First-principles data

LDA gives neutral H_i in orthorhombic GaMn2Zn5 (Pbam, no. 55) (32-atom cell) a density of states within about 0.4 eV of the Fermi energy of 0.472 states/eV per atom, a spin polarization near the Fermi level of -6.44 %, a net spin magnetisation per cell of 19.18 μ_B and a maximum atom-resolved spin moment of 2.561 μ_B.

r2SCAN predicts that neutral Ga_Ti in tetragonal Cu2Ga2HfNi2Ti (P-4m2, no. 115) (32-atom cell) has a density of states within about 0.4 eV of the Fermi energy of 0.435 states/eV per atom.

HISS gives O3-NaS2Ti (R-3m, no. 166) a density of states within about 0.4 eV of the Fermi energy of 0.480 states/eV per atom.

HSE06 predicts that neutral Ni_Ce in hexagonal CeNiZn (P-62m, no. 189) (27-atom cell) has a density of states within about 0.4 eV of the Fermi energy of 0.810 states/eV per atom.

HSE06 predicts that Ge_O (site 3 of 9) in triclinic Ba2O18Ru7 (P-1, no. 2) (1 in 18) (remark: doubtful: the average over energy may be far from the value at the Fermi level itself, and can even change the other way) has a density of states within about 0.4 eV of the Fermi energy of 0.272 states/eV per atom.

r2SCAN gives Sr_La (10-fold site) in rhombohedral Ir2La3 (R-3, no. 148) (11.1% Sr) a density of states within about 0.4 eV of the Fermi energy of 0.671 states/eV per atom.

HISS predicts that monoclinic Ca4Cu3NiSi8 (C2/m, no. 12) has a density of states within about 0.4 eV of the Fermi energy of 0.208 states/eV per atom and an energy relative to the composition-weighted average of CaNiSi2 and CaCuSi2 in their P63/mmc forms of -7.068 meV per atom.

PBEsol gives tetragonal Hf4RhZn (P4/mmm, no. 123) a density of states within about 0.4 eV of the Fermi energy of 0.660 states/eV per atom.